a single Pt adatom at a B step (with a triangular microfacet) of Cu(111) by transition-state theory on RPBE with r2SCAN+rVV10's prefactor (remark: the same calculation in r2SCAN+rVV10 missed its lab check on barriers; the adatom is metastable, as it's lower once it enters or rearranges the surface) => single-path hop rate of a step-attached adatom along the step foot at 25 °C 13000 s⁻¹, single-path hop rate of a step-attached adatom along the step foot at 100 °C 570000 s⁻¹, single-path hop rate of a step-attached adatom along the step foot at 250 °C 4.1e+07 s⁻¹, single-path hop rate of a step-attached adatom along the step foot at 400 °C 4.5e+08 s⁻¹
isolated Ir adatom at a close-packed step edge of Rh(100) by transition-state theory on PBEsol (remark: the same calculation in r2SCAN+rVV10 missed its lab check on barriers) => single-path hop rate of a step-attached adatom along the step foot at 25 °C 0.00032 s⁻¹, single-path hop rate of a step-attached adatom along the step foot at 100 °C 0.53 s⁻¹, single-path hop rate of a step-attached adatom along the step foot at 250 °C 2500 s⁻¹, single-path hop rate of a step-attached adatom along the step foot at 400 °C 280000 s⁻¹